Calculated properties

Q: What does r²SCAN+rVV10 give for the reaction Si-O + H2 → Si-H + H-O of one molecule with one Si-O bond in Si<sub>4</sub>O<sub>5</sub>N<sub>2</sub> glass (in the transition state, for a 1.65 Å bond chosen as representative, where the Si under attack is bound to 2 O and 2 N and the departing O to 2 Si at 139° to the bond) (remark: a learned potential made the glass; the highest of 2 saddles)?
A: The partial charge of the attacked silicon from Bader analysis is 3.09 e, the net Bader charge on the departing O is -1.53 e, the partial charge (Bader) on the attacking H of the molecule is -0.63 e and the partial charge (Bader) on the transferred H is 0.58 e.

Task: estimate the r²SCAN ΔSCF result for a pair made of a substitutional gallium impurity at the indium site and a substitutional hafnium impurity at the indium site (Ga<sub>In</sub>–Hf<sub>In</sub>) in c-In<sub>2</sub>O<sub>3</sub> (charge +1, on the In site with 6 O at 2.18 Å and the In site with 6 O at 2.13 to 2.23 Å, atom: Hf with 6 O at 2.06 to 2.18 Å, part of the defect) (remark: such values missed their lab check, which had only other elements; the frozen core may make Hf's shifts 10 to 20% too large).
Answer: Hf 4f core-level binding energy shift relative to substitutional Hf on the In site in charge state +1 -0.03 eV, initial-state contribution to the Hf 4f core-level shift relative to substitutional Hf on the In site in charge state +1 -0.02 eV and Hf 4f XPS shift due to final-state effects (referenced to hafnium substituting for indium in the +1 charge state) -0.01 eV

Q: What does DD-PBE0 on HSE06 geometries give for a pair made of a substitutional magnesium impurity at the aluminum site and a substitutional magnesium impurity at the aluminum site (Mg<sub>Al</sub>–Mg<sub>Al</sub>) in α-Al<sub>2</sub>O<sub>3</sub> (charge -1, spin 1/2, about C1 symmetry, nucleus: O with 4 Al at 1.87 to 2.02 Å, 2.51 Å from the atom with the most spin) (remark: the sign means little, as η is near 1)?
A: The quadrupolar coupling constant χ of oxygen-17 is -1.00 MHz.

Task: estimate the r²SCAN on r²SCAN+rVV10 geometries result for a vacuum-separated HfO<sub>2</sub> (001) slab containing 6 cation layers and constructed from the monoclinic structure (space group P21/c) (2×1 lateral cell (53 Å²), no adsorbates, 2 substitutional In at Hf sites and 1 V_O, dopants in the subsurface cation layer) (remark: not checked against measurements).
Answer: incorporation energy per In dopant from C-type In<sub>2</sub>O<sub>3</sub>, with monoclinic HfO<sub>2</sub> as by-product 0.910 eV per In and change in vacuum-level offset upon doping (face nearer the dopants minus far face) 0.37 eV

Task: estimate the RPBE ΔSCF on r²SCAN+rVV10 geometries result for a surface Rh atom (bonded to 9 Rh, and to C of the adsorbate; 0.1 Å above the adsorbate-free surface's top heavy atom; one of 2 alike) beside intact adsorbed Pt(MeCp)Me3 on clean Rh(111) surface (surface concentration Γ = 1.01 nm⁻²) (remark: its lab check passed, but had no case like this; partly dissociated, with a bond stretched by over 18%).
Answer: Rh 3d5/2 core-level binding energy (CLBE, Fermi-level reference, aligned to one measured peak) 306.90 eV and ΔE<sub>B</sub>(Rh 3d5/2) relative to the substrate line -0.32 eV

Q: What does G0W0@ωB97X-D3(BJ)//ωB97X-D3(BJ) give for gaseous MoOCl(NEtMe) (name: chloro(ethylmethylamido)oxomolybdenum) (remark: not checked against measurements; a ground state's spin is unsure)?
A: The ionization energy of occupied level 7, counted from the highest, degenerate levels grouped is 11.5 eV, the ionization energy of occupied level 8, counted from the highest, degenerate levels grouped is 11.6 eV, the ionization energy of occupied level 9, counted from the highest, degenerate levels grouped is 11.9 eV, the ionization energy of occupied level 10, counted from the highest, degenerate levels grouped is 12.6 eV, the ionization energy of occupied level 11, counted from the highest, degenerate levels grouped is 13.1 eV and the ionization energy of occupied level 12, counted from the highest, degenerate levels grouped is 13.2 eV.

Task: estimate the ωB97M-V/SMD//B3LYP-D4 with 12 explicit outer waters result for the aqueous [CaBr(H<sub>2</sub>O)<sub>6</sub>]⁺ ion (monocapped octahedral, singlet) (remark: a species may have a lower form).
Answer: total intrinsic atomic orbital (IAO) charge on the outer waters 0.27 e

Task: estimate the LAK on r²SCAN geometries result for an O atom (bonded to 1 Ga and 3 Zn; to 1 Ga and 2 Zn without the defect; 3.49 Å from the defect) at interstitial H (charge -1; as a hydroxyl; nearest metals Zn at 2.4 Å, Zn at 2.5 Å, Zn at 2.5 Å, Zn at 2.6 Å and Ga at 2.8 Å) in amorphous Ga-Zn-O with Ga:Zn = 1:5 (remark: such values missed their lab check; a learned potential made the glass; metals trap two of the electrons, and in HSE06 such forms are almost never as stable as charge +1; includes a lasting rearrangement of the glass).
Answer: ¹⁷O NMR quadrupolar coupling parameter C_Q -1.75 MHz

Task: estimate the PBEsol on HSE06 geometries result for a substitutional tungsten impurity at the tin site (W<sub>Sn</sub>) in rutile SnO<sub>2</sub> in P4<sub>2</sub>/mnm (charge +1, spin 1/2, about D2h symmetry, nucleus: O with 3 Sn at 2.06 Å, 3.61 Å from the atom with the most spin, mean of 4 alike) (remark: sensitive to the k-mesh).
Answer: isotropic ¹⁷O hyperfine constant A<sub>iso</sub> -0.68 MHz, electron–nuclear dipolar coupling constant T for ¹⁷O (A∥ = A<sub>iso</sub> + 2T) 0.23 MHz, quadrupolar coupling constant χ of oxygen-17 6.62 MHz and integrated spin magnetization in the atom's Voronoi volume 0.002 electrons

Q: What does HSE06 on r²SCAN geometries give for an O atom (bonded to 3 Ga; 3.82 Å from the defect) at an O vacancy holding one H (charge +1; as H on metal; the missing O was bonded to 2 Ga and 1 Zn; nearest metals Ga at 1.8 Å, Ga at 2.2 Å, Zn at 2.4 Å, Ga at 2.9 Å and Ga at 3.1 Å) in amorphous Ga-Zn-O with Ga:Zn = 5:1 (remark: such values missed their lab check; a learned potential made the glass)?
A: The ¹⁷O NMR quadrupolar coupling parameter C_Q is 4.52 MHz.

Q: What does r²SCAN+rVV10 give for a surface W atom (bonded to 10 W, and to 2 C of the adsorbate; level with the adsorbate-free surface's top heavy atom; one of 2 alike) beside intact adsorbed RuCp2 on clean W(110) surface (surface concentration Γ = 0.88 nm⁻²) (remark: partly dissociated, with a bond stretched by over 18%)?
A: The shortest W–W bond is 2.69 Å, the longest W–W bond is 3.19 Å, the shortest W–C bond length to the adsorbate is 2.24 Å and the max. W-C bond length (substrate-adsorbate) is 2.36 Å.

Task: estimate the DFT (PBEsol) result for an interstitial zinc atom (Zn<sub>i</sub>) in wurtzite BeO (in the most stable geometry along its diffusion pathway) (remark: a rival form or path lies close; not checked against measurements).
Answer: minimum principal component of the elastic dipole tensor for q = 0 (positive = expansive) 19.6 eV, intermediate principal elastic dipole component, charge 0 (sign convention: positive = expansive) 24.7 eV and P<sub>1</sub> in the 0 charge state (elastic dipole principal values ordered P<sub>1</sub> ≥ P<sub>2</sub> ≥ P<sub>3</sub>, positive for dilatation of the crystal) 40.5 eV

Task: estimate the DFT (r2SCAN) result for Ru in Fm-3m (sheared along [11-2] on the (111) plane with hydrostatic pressure held at 8 GPa, remaining stresses relaxed, stress and strain referenced to the hydrostatically compressed crystal) (remark: past the first instability in r2SCAN).
Answer: ε<sub>⊥</sub> (normal to the slip plane) at shear strain γ = 10.5% 0.4 %, ε<sub>⊥</sub> (normal to the slip plane) at shear strain γ = 14% 0.8 %, ε<sub>⊥</sub> (normal to the slip plane) at shear strain γ = 17.5% 1.2 %, ε<sub>⊥</sub> (normal to the slip plane) at shear strain γ = 21% 1.7 % and ε<sub>⊥</sub> (normal to the slip plane) at shear strain γ = 24.5% 2.1 %

Q: What does rev-vdW-DF2 give for CH<sub>3</sub> on Al-terminated Al<sub>3</sub>Ta(110) with 2.9 preadsorbed C<sub>2</sub>H<sub>5</sub> per nm² (slab area 1.4 × 10⁻¹⁴ cm² per cell)?
A: The minimum bond length from adsorbed-species carbon to surface aluminum is 2.01 Å and the C–H bond length in the adsorbate is 1.10 Å.

Task: estimate the DFT (PBEsol) result for a substitutional hydrogen impurity at the antimony site (H<sub>Sb</sub>) in zinc-blende GaSb in F-43m (neutral charge state, relaxed off-site H, interstitial-vacancy-like configuration) (remark: its small supercell probably lowers the symmetry; from a small supercell, whose images affect the defect strongly; the host's gap nearly or wholly closes in this functional; rough, as an atom is too loosely held to be harmonic).
Answer: H self-force constant along the softest principal axis 0.6 eV/Å², on-site force constant of H along the intermediate principal axis 0.8 eV/Å² and on-site force constant of H along the stiffest direction 10.7 eV/Å²

Task: estimate the LAK on r²SCAN geometries result for an O atom (bonded to 2 Ga and 1 Zn; 2.78 Å from the defect) at an O vacancy (charge +2; the missing O was bonded to 3 Ga; nearest metals Ga at 2.4 Å, Ga at 2.7 Å, Ga at 2.9 Å, Ga at 3.3 Å and Ga at 3.5 Å) in amorphous indium gallium zinc oxide with an atomic ratio of In:Ga:Zn = 1:4:1 (remark: such values missed their lab check; a learned potential made the glass; the sign means little, as η is near 1).
Answer: ¹⁷O NMR quadrupolar coupling parameter C_Q 3.85 MHz

Task: estimate the r²SCAN+rVV10 result for MoO<sub>2</sub>Cl<sub>2</sub> adsorbed on OH-terminated Si(111), with one OH on each top Si atom (coverage 0.87 per nm², reacted: split into MoOCl2 (on O) and O (on Si), 1 Mo-O bond opened) (remark: not checked against measurements; an idealized termination; other products may be lower).
Answer: ΔE<sub>ads</sub>, reactive, from the gas phase (exothermic < 0) -1.70 eV

Q: What does DFT (r2SCAN) give for a Ga atom (bonded to 5 O; 3.77 Å from the defect) at interstitial H (charge -1; as H on metal; nearest metals Zn at 1.7 Å, Zn at 2.0 Å, In at 2.4 Å, In at 2.8 Å and Ga at 3.6 Å) in amorphous In-Ga-Zn oxide (In:Ga:Zn = 2:3:1) (remark: such values missed their lab check; a learned potential made the glass; usually not the lowest form at this charge; includes a lasting rearrangement of the glass)?
A: The quadrupole interaction constant C_Q of the ⁷¹Ga nucleus is -12.8 MHz and the quadrupolar asymmetry parameter η<sub>Q</sub> is 0.20.

Task: estimate the PBEsol on HSE06 geometries result for C on O's site next to C on O's site in HfO2 in Pca21 (charge +1, spin 1/2, on the O site with 4 Hf at a mean 2.18 Å and the O site with 4 Hf at a mean 2.18 Å, about C1 symmetry, nucleus: O with 3 Hf at 2.05 to 2.12 Å, 2.7 Å from the atom with the most spin) (remark: the electron may be partly the host's own).
Answer: isotropic ¹⁷O hyperfine constant A<sub>iso</sub> -7.19 MHz, electron–nuclear dipolar coupling constant T for ¹⁷O (A∥ = A<sub>iso</sub> + 2T) -4.14 MHz, quadrupolar coupling constant χ of oxygen-17 1.21 MHz and integrated spin magnetization in the atom's Voronoi volume 0.031 electrons

Task: estimate the DFT (PBEsol) result for Y-doped polar orthorhombic HfO<sub>2</sub> (Pca2₁) with Y on 12.5% of cation sites and charge-compensating vacancies on 3.12% of O sites (+2% biaxial strain relative to the polar phase's (001) plane, lowest-energy orientation for this phase, one Hf<sub>28</sub>Y<sub>4</sub>O<sub>62</sub> SQS cell) (remark: not checked against measurements).
Answer: pseudocubic short-axis length 4.999 Å, second-longest pseudocubic lattice parameter 5.156 Å and maximum pseudocubic lattice parameter 5.344 Å

Q: What does r²SCAN+rVV10 give for the reaction Ta-N + HBr → Ta-Br + H-N of one molecule with one Ta-N bond in amorphous Ta3N5 (at one 2.18 Å bond picked as typical, with the attacked Ta bonded to 6 N, and the leaving N to 3 Ta at angles of 92° and 95° to the bond, in the product) (remark: a learned potential made the glass; other bonds change too; the molecule falls apart with no barrier; the attacked bond doesn't fully break)?
A: The partial charge of the attacked tantalum from Bader analysis is 2.51 e, the net Bader charge on the departing N is -1.47 e, the Bader effective charge of the Br atom originating from the molecule is -0.59 e and the partial charge (Bader) on the transferred H is 0.42 e.

Q: What does HISS give for oxygen interstitial (O_i) in a-In-Ga-Zn-O with In:Ga:Zn = 1:1:2 (at a site where it rests at charge 0 as a peroxide ion, with O bonded to Zn at 1.97 Å, In at 2.17 Å, and O bonded to Zn at 2.06 Å, Zn at 2.06 Å, Zn at 2.41 Å, Fermi level at the conduction band minimum, against ½O2) (remark: a learned potential made the glass; not checked against measurements, and a related check on crystals missed; a single hole may be bound too weakly; one site in one model)?
A: The E<sub>f</sub> (q = -1) is 0.22 eV.

Q: What does ωB97X-D3(BJ) give for the product complex of the gas-phase protolysis Rh(cod)Cp + PH3 → Rh(PH2)(cod) + CpH (singlet; cod: 1,5-cyclooctadiene)?
A: The S − S(separated reactants) at 298 K and 1 bar is -175.9 J/(mol K) and the total Hirshfeld charge of the reactant 1 fragment is 0.20 e.

Task: estimate the r²SCAN+rVV10//rev-vdW-DF2 result for the reaction MoO2I2* → MoOI2* + O* on Mo(321) precovered with 5.4 Al per nm² (1.11 nm² cell) (remark: the same calculation in rev-vdW-DF2 missed its lab check on clean surfaces' barriers).
Answer: E<sub>TS</sub> relative to the gas-phase reactant -5.92 eV and ΔE<sub>TS</sub> relative to the clean surface (gas-phase reference for both) 1.71 eV